Simulation summary

With vdW-DF2, we obtain for BeTe (F-43m) a volume of 24.1 Å³ per atom.
With PBE0, we obtain for monoclinic B3HLiNaO8Si (No. 14) a computed least direct gap of 7.89 eV.
With vdW-DF2, we obtain for Ba2B10O17 (P-1) a formation energy of -2.79 eV per atom.
Calculations on trigonal F12H24N6O12S3Sb4 (No. 143) with DFT (PBE) (remark: it relaxed far from the starting structure) yield a computed least direct gap of 4.20 eV.